Simulation summary

crystal & space group & system & method & remark & result \\
\hline
GaZn$_3$ & Immm, no. 71 & +2% biaxial strain in the (001) plane, other dimensions held & GGA-PBE & - & N(E) within ~0.2 eV of E$_F$ 0.300 states/eV per atom; average electron speed at the Fermi level 12.88 10⁵ m/s; average in-plane stress (tensile positive) 2.743 GPa \\
Sn$_3$Sr$_2$BaO$_9$ & P4/mmm, no. 123 & - & r²SCAN & - & lattice parameter a 4.090 Å; c lattice constant 12.27 Å; mass per unit volume 6.577 g/cm³; average nearest-neighbor distance 2.207 Å \\
Co$_2$YLaGe$_4$ & Immm, no. 71 & - & GGA-PBE & - & volume per atom 18.4 Å^3/atom \\
tin antimonide & P6/mmm, no. 191 & at 6 GPa & PET-OMat-S (machine-learned potential) & without LO-TO splitting & top zone-centre optical mode 152 1/cm \\
ordered SnCdSe$_{0.5}$Te$_{1.5}$ & Pmm2, no. 25 & -2.4% uniaxial strain along [001] & rev-vdW-DF2 & - & maximum first-shell Sn–neighbour separation r$_{max}$ 3.132 Å; average transverse strain 0.680 % \\
AlNiZr & P-62m, no. 189 & on the lattice of YNiAl & GGA-PBEsol & - & N(E) within ~0.2 eV of E$_F$ 0.822 states/eV per atom \\
indium(III) arsenide & Cmcm, no. 63 & - & MACE-MPA-0 (machine-learned potential) & doubtful & energy relative to the P4/mmm phase -215.6 meV per atom \\
WTa$_3$Hf$_2$C$_6$ & Cm, no. 8 & - & MACE-MPA-0 (machine-learned potential) & - & bulk modulus B 347 GPa \\